Calculations on Na₄FeCl₆F [F4̄3m] with r²SCAN+U+rVV10 yield an average atomic basin volume of sodium from Bader analysis of 9.9 Å³, an average atomic basin volume of iron from Bader analysis of 9.3 Å³, an average atomic basin volume of chlorine from Bader analysis of 35.8 Å³ and an average atomic basin volume of fluorine from Bader analysis of 20.7 Å³.
With DFT-r2SCAN, we obtain for Ca₉B₂C₄Cl₈ [Cmcm] an average atomic basin volume of calcium from Bader analysis of 13.5 Å³, an average atomic basin volume of boron from Bader analysis of 5.8 Å³, an average atomic basin volume of carbon from Bader analysis of 24.8 Å³ and an average atomic basin volume of chlorine from Bader analysis of 29.9 Å³.